Within revTPSS, orthorhombic Ru2Ni3Al2Si3 (Amm2, #38) (remark: doubtful: it includes the strain energy of another functional's geometry) is found to have a Ru2Ni3Al5–Ru2Ni3Si5 mixing energy (Cmmm endmembers as reference) of -61.03 meV/atom. Within N12, the trigonal ZrNiAuAl(10-10) surface (P-3m1, #164) (3.7 Å film) is found to have a near-Fermi-level density of states (DOS, window half-width ≈ 0.2 eV) of 0.852 states/eV per atom. A gold substitutional on palladium (Au_Pd) in cubic VPdNi4 (F-43m, #216) (1 in 4) was studied in HSE06, where its substitution energy equals 0.36 eV. Within HSE06, orthorhombic K4Ag2Au2Se3S (Imm2, #44) is found to have a volume of 27.3 Å^3/atom.